First-principles data

compound  case  theory  remark  energy of substitutional In above the most favourable In configuration there [eV]  energy of substitutional In paired with an Cu-site vacancy, relative to the lowest-energy In state there [eV]
diffusion of In in the plane of the coincidence interface of Cu(111) with Si-terminated 3C-SiC(111)  13:9 coincidence cell, rotation angle 13.9°, SiC strained by -1.4% and -1.4%  r2SCAN meta-GGA  this method missed its lab check; an idealized interface  0.00  0.64